## Ti_Cu at the θ-CuAl₂(001) (Al-terminated)/bilayer-graphene coincidence interface, one solute atom per 1.08 nm², matched at 3:20 surface cells, rotated by 15°, graphene strained by 3.5% and -0.4%
r2SCAN+rVV10 results
remark: the same calculation in r2SCAN missed its lab check; an idealized interface, with no sites tried inside the graphene; may depend strongly on the coverage
Rice-Wang ΔW_sep per solute, solute retained on the cleaved CuAl₂ surface (< 0 embrittling): -0.13 eV
shift in the work of separation per unit interface area due to segregation, for cleavage leaving the solute on CuAl₂: -0.02 J/m^2